DFT results

When interstitial Al in Dy2O3 (Ia-3) (with the pure elements as reservoirs) is calculated with rev-vdW-DF2 with HSE06 band edges (remark: a lower state may be missing; an unsure finite-size correction; the guest's 4f shell is frozen; not checked against measurements), the formation energy with Fermi level in mid gap is -0.30 eV and the most stable charge with Fermi level in mid gap is 3 e. When an interstitial Ag atom (Ag_{i}) in 2H-WSe2 (each chemical potential set to the energy per atom of the pure element) is calculated with rev-vdW-DF2 with HSE06 band edges (remark: a lower state may be missing; not checked against measurements), the formation energy with Fermi level in mid gap is 2.15 eV and the most stable charge with Fermi level in mid gap is 1 e. We ran rev-vdW-DF2 with HSE06 band edges on Be incorporated on the Al sublattice (Be_{Al}) in B3 AlP (each chemical potential set to the energy per atom of the pure element) (remark: not checked against measurements) and found that its formation energy with Fermi level in mid gap is 1.05 eV and its most stable charge with Fermi level in mid gap is -1 e. We ran r2SCAN+rVV10 with HSE06 band edges on Si incorporated on the As sublattice (Si_{As}) in alpha-As2Se3 (at the 4e position coordinated by 3 Se atoms, mean bond length 2.42 Å, using elemental reservoirs) (remark: not checked against measurements) and found that its formation energy with Fermi level in mid gap is 0.23 eV and its most stable charge with Fermi level in mid gap is 1 e. When an interstitial N atom (N_{i}) in AlSb (each chemical potential set to the energy per atom of the pure element) is calculated with r2SCAN+rVV10 with HSE06 band edges (remark: a lower state may be missing; not checked against measurements), the formation energy with Fermi level in mid gap is 1.33 eV and the most stable charge with Fermi level in mid gap is -1 e. We ran DFT-HSE06 on Sn incorporated on the Te sublattice (Sn_{Te}) in ZnTe (each chemical potential set to the energy per atom of the pure element) (remark: not checked against measurements) and found that its formation energy with Fermi level in mid gap is 3.10 eV, its most stable charge with Fermi level in mid gap is -1 e, its formation energy with Fermi level at valence band top (charge +1) is 2.85 eV, its formation energy with Fermi level at valence band top (charge 0) is 3.29 eV, its formation energy with Fermi level at valence band top (charge -1) is 4.26 eV and its formation energy with Fermi level at valence band top (charge -2) is 5.78 eV. We ran DFT-HSE06 on W on Ge's site in zinc-blende GeSi (F-43m) (with the pure elements as reservoirs) (remark: a hybrid suits this metal reservoir poorly; not checked against measurements) and found that its formation energy with Fermi level in mid gap is 3.65 eV, its most stable charge with Fermi level in mid gap is 0.00 e, its formation energy with Fermi level at valence band top (charge 0) is 3.65 eV and its formation energy with Fermi level at valence band top (charge -1) is 4.45 eV. We ran DFT-HSE06 on an interstitial Ru atom (Ru_{i}) in 4H-SiC (each chemical potential set to the energy per atom of the pure element) (remark: a lower state may be missing; a hybrid suits this metal reservoir poorly; not checked against measurements) and found that its formation energy with Fermi level in mid gap is 6.71 eV, its most stable charge with Fermi level in mid gap is 2 e, its formation energy with Fermi level at valence band top (charge +2) is 3.57 eV, its formation energy with Fermi level at valence band top (charge +1) is 5.67 eV, its formation energy with Fermi level at valence band top (charge -1) is 10.06 eV and its formation energy with Fermi level at valence band top (charge -2) is 12.49 eV. We ran r2SCAN with HSE06 band edges on Y incorporated on the Hf sublattice (Y_{Hf}) in ordered Hf0.5Zr0.5O2 (P21, no. 4) (ordered alloy, chemical potentials referenced to the elemental phases) (remark: not checked against measurements) and found that its formation energy with Fermi level in mid gap is 0.66 eV and its most stable charge with Fermi level in mid gap is -1 e. We ran r2SCAN+rVV10 with HSE06 band edges on Se on S's site in 3R-MoS2 (R3m) (on the 3a site with 3 Mo neighbours at a mean 2.40 Å, with the pure elements as reservoirs) (remark: not checked against measurements) and found that its formation energy with Fermi level in mid gap is 0.37 eV and its most stable charge with Fermi level in mid gap is 0.00 e. We ran DFT-HSE06 on Ru incorporated on the Sc sublattice (Ru_{Sc}) in ordered Sc0.125Al0.875N (Cm, no. 8) (ordered alloy, chemical potentials referenced to the elemental phases) (remark: a hybrid suits this metal reservoir poorly; not checked against measurements) and found that its formation energy with Fermi level in mid gap is 5.84 eV, its most stable charge with Fermi level in mid gap is 1 e, its formation energy with Fermi level at valence band top (charge +3) is 1.73 eV, its formation energy with Fermi level at valence band top (charge +2) is 2.02 eV, its formation energy with Fermi level at valence band top (charge +1) is 3.15 eV and its formation energy with Fermi level at valence band top (charge 0) is 6.24 eV. When Sb incorporated on the Y sublattice (Sb_{Y}) in cubic Y2O3 (Wyckoff site 8a, coordination number 6 with O ligands, mean distance 2.28 Å, each chemical potential equal to the energy per atom of the pure element) is calculated with DFT-HSE06 (remark: a hybrid suits this metal reservoir poorly; not checked against measurements), the formation energy with Fermi level in mid gap is 6.50 eV, the most stable charge with Fermi level in mid gap is 2 e, the formation energy with Fermi level at valence band top (charge +2) is 0.84 eV, the formation energy with Fermi level at valence band top (charge 0) is 7.10 eV and the formation energy with Fermi level at valence band top (charge -2) is 16.29 eV. We ran DFT-HSE06 on an interstitial Cl atom (Cl_{i}) in InP (each chemical potential set to the energy per atom of the pure element) (remark: a lower state may be missing; not checked against measurements) and found that its formation energy with Fermi level in mid gap is 1.38 eV, its most stable charge with Fermi level in mid gap is 1 e, its formation energy with Fermi level at valence band top (charge +1) is 0.67 eV and its formation energy with Fermi level at valence band top (charge -1) is 2.79 eV. We ran r2SCAN+rVV10 with HSE06 band edges on an interstitial Ar atom (Ar_{i}) in hexagonal BN (each chemical potential set to the energy per atom of the pure element) (remark: a lower state may be missing; not converged with the cell's size; not checked against measurements) and found that its formation energy with Fermi level in mid gap is 3.83 eV and its most stable charge with Fermi level in mid gap is 0.00 e. We ran DFT-HSE06 on an interstitial P atom (P_{i}) in C (Fd-3m, no. 227) (each chemical potential set to the energy per atom of the pure element) (remark: a lower state may be missing; not checked against measurements) and found that its formation energy with Fermi level in mid gap is 14.79 eV, its most stable charge with Fermi level in mid gap is 0.00 e, its formation energy with Fermi level at valence band top (charge +1) is 13.21 eV, its formation energy with Fermi level at valence band top (charge 0) is 14.79 eV and its formation energy with Fermi level at valence band top (charge -1) is 18.90 eV. When interstitial K in MgO (Fm-3m) (with the pure elements as reservoirs) is calculated with rev-vdW-DF2 with HSE06 band edges (remark: a lower state may be missing; not checked against measurements), the formation energy with Fermi level in mid gap is 9.71 eV and the most stable charge with Fermi level in mid gap is 1 e. When a substitutional Br atom (Br_{Ge}) in Ge (each chemical potential set to the energy per atom of the pure element) is calculated with rev-vdW-DF2 with HSE06 band edges (remark: an unsure finite-size correction; not converged with the cell's size; not checked against measurements), the formation energy with Fermi level in mid gap is 2.31 eV and the most stable charge with Fermi level in mid gap is -1 e. When an interstitial Si atom (Si_{i}) in argutite (GeO2) (each chemical potential set to the energy per atom of the pure element) is calculated with DFT-HSE06 (remark: a lower state may be missing; not checked against measurements), the formation energy with Fermi level in mid gap is -1.42 eV, the most stable charge with Fermi level in mid gap is 4 e, the formation energy with Fermi level at valence band top (charge +4) is -9.04 eV and the formation energy with Fermi level at valence band top (charge +2) is -3.34 eV. When an interstitial Mn atom (Mn_{i}) in ordered Ge0.25Si0.75 (P-4m2, no. 115) (ordered alloy, chemical potentials referenced to the elemental phases) is calculated with r2SCAN with HSE06 band edges (remark: a lower state may be missing; not checked against measurements), the formation energy with Fermi level in mid gap is 1.49 eV and the most stable charge with Fermi level in mid gap is 1 e. We ran rev-vdW-DF2 with HSE06 band edges on Se incorporated on the P sublattice (Se_{P}) in ordered InAs0.25P0.75 (P-43m, no. 215) (ordered alloy, chemical potentials referenced to the elemental phases) (remark: not checked against measurements) and found that its formation energy with Fermi level in mid gap is -0.63 eV and its most stable charge with Fermi level in mid gap is 1 e. We ran rev-vdW-DF2 with HSE06 band edges on Co incorporated on the Cu sublattice (Co_{Cu}) in Cu2O (Pn-3m, no. 224) (each chemical potential set to the energy per atom of the pure element) (remark: not checked against measurements) and found that its formation energy with Fermi level in mid gap is 0.83 eV and its most stable charge with Fermi level in mid gap is 0.00 e. We ran rev-vdW-DF2 with HSE06 band edges on Zr incorporated on the Ge sublattice (Zr_{Ge}) in alpha-GeSe (Pnma, no. 62) (each chemical potential set to the energy per atom of the pure element) (remark: not checked against measurements) and found that its formation energy with Fermi level in mid gap is -1.20 eV and its most stable charge with Fermi level in mid gap is 2 e. When Pd on Hf's site in HfO2 (Pca21) (with the pure elements as reservoirs) is calculated with rev-vdW-DF2 with HSE06 band edges (remark: not checked against measurements), the formation energy with Fermi level in mid gap is 9.90 eV and the most stable charge with Fermi level in mid gap is -1 e. When C incorporated on the O sublattice (C_{O}) in polar orthorhombic ZrO2 (at the 4a Wyckoff position, nearest neighbours 3 Zr + 1 O, d_avg = 2.23 Å, Δμ_i = 0 for all exchanged species, referenced to the pure elements) is calculated with r2SCAN with HSE06 band edges (remark: not checked against measurements), the formation energy with Fermi level in mid gap is 8.41 eV and the most stable charge with Fermi level in mid gap is 3 e.